Calculated properties

## InGa2Al2N5 (Imm2), Ga_Al[0] center, pure-element reservoirs, 30-atom supercell
r2SCAN+rVV10 results
energy of formation: 1.93 eV

## InAl7P2As6 (R3m), neutral Al vacancy (site 1 of 7), 48-atom cell, from the pure elements
PET-OMat-S (machine-learned potential) results
energy of formation: 3.90 eV

## Ga7P2AsSb4 (R3m), v_P[0] center (site 2 of 2), pure-element reservoirs, 42-atom supercell
GGA-PBEsol results
remark: doubtful: it relaxed to a cell whose proportions differ from the given one's by over 8%
energy of formation: 1.97 eV

## Nb3TiC2Ge2 (P3m1), Ti_Nb[0] center (site 2 of 3), pure-element reservoirs, 32-atom supercell
GGA-PBEsol results
energy of formation: -0.58 eV

## CuIn2Bi2 (C2/c), In_i[0] center, pure-element reservoirs, 30-atom supercell
GGA-PBEsol results
remark: doubtful
energy of formation: 1.21 eV

## Hf4Zr3N7 (C2/m), v_N[0] center (site 4 of 4), pure-element reservoirs, 42-atom supercell
PET-OMAD-S (machine-learned potential) results
energy of formation: 3.51 eV

## Mg4Zn4S5Se3 (P3m1), v_Se[0] center (site 3 of 3), pure-element reservoirs, 48-atom supercell
AM05 results
remark: doubtful: it includes the strain energy of another functional's geometry
energy of formation: 3.45 eV

## TiMoC (R3m), v_C[0] center (site 2 of 2), pure-element reservoirs, 24-atom supercell
LDA results
remark: doubtful: it includes the strain energy of another functional's geometry
energy of formation: 2.21 eV

## TaWMo2C4 (P3m1), neutral Ta vacancy, 32-atom cell, from the pure elements
BLYP results
remark: doubtful: it includes the strain energy of another functional's geometry
energy of formation: 3.13 eV

## Sc3PtC (Imma), Sc_Pt[0] center, pure-element reservoirs, 30-atom supercell
BEEF-vdW results
remark: doubtful: it includes the strain energy of another functional's geometry
energy of formation: 3.62 eV

## Zr2WTi2C5 (R3m), v_C[0] center (next to 3 Ti and 3 Zr), pure-element reservoirs, 40-atom supercell
r2SCAN+SOC results
remark: doubtful: it includes the strain energy of another functional's geometry
energy of formation: 1.44 eV

## Fe6Ge2P (P-62m), neutral Ge vacancy, 27-atom cell, from the pure elements
PET-OMat-S (machine-learned potential) results
energy of formation: 1.73 eV

## Pd2Au8Al (P-1), neutral Au vacancy (site 1 of 4), 33-atom cell, from the pure elements
HSE results
remark: doubtful: it includes the strain energy of another functional's geometry
energy of formation: 0.82 eV

## ScAuAl (P-62c), v_Al[0] center, pure-element reservoirs, 36-atom supercell
optB88-vdW results
remark: doubtful: it includes the strain energy of another functional's geometry
energy of formation: 1.98 eV

## Ti3Ir (Fm-3m), v_Ti[0] center (next to 8 Ti), 32-atom host supercell, Ir-rich regime
HSE results
remark: doubtful: it includes the strain energy of another functional's geometry
energy of formation: -0.74 eV

## rutile-type silica, v_O[0] center, 24-atom host supercell, O-rich regime
GGA-PBEsol results
energy of formation: 6.55 eV

## CaY2Ag6 (P6/mmm), Y_Ag[0] center, pure-element reservoirs, 27-atom supercell
vdW-DF-cx results
remark: doubtful: it includes the strain energy of another functional's geometry
energy of formation: 0.71 eV

## BaSrCa2Pt (P4/mmm), Ca_Ba[0] center, pure-element reservoirs, 30-atom supercell
r²SCAN results
energy of formation: -0.04 eV

## SrCaPt8B2 (P-31m), Pt_B[0] center, pure-element reservoirs, 36-atom supercell
r2SCAN+D3(BJ) results
energy of formation: 3.63 eV

## BaPdRhGe2 (I-4m2), neutral Rh vacancy, 25-atom cell, from the pure elements
GGA-PBEsol results
energy of formation: 1.46 eV

## HfZrTi4N6 (P3m1), v_Ti[0] center (site 3 of 4), pure-element reservoirs, 48-atom supercell
r2SCAN+SOC results
remark: doubtful: it includes the strain energy of another functional's geometry
energy of formation: 3.03 eV

## Nb10Mo (C2/m), O_i[0] center, 33-atom host supercell, Nb-rich regime
MS0 results
remark: doubtful: it includes the strain energy of another functional's geometry
energy of formation: -3.69 eV

## AgSe2O5 (P-1), Cu_i[0] center, pure-element reservoirs, 32-atom supercell
MACE-MPA-0+D3(BJ) (machine-learned potential) results
remark: doubtful: it relaxed to a cell whose proportions differ from the given one's by over 8%
energy of formation: -0.17 eV

## wurtzite zinc sulfide, Cu_i[0] center, 36-atom host supercell, S-rich regime
PET-OMat-S+D3(BJ) (machine-learned potential) results
energy of formation: 2.11 eV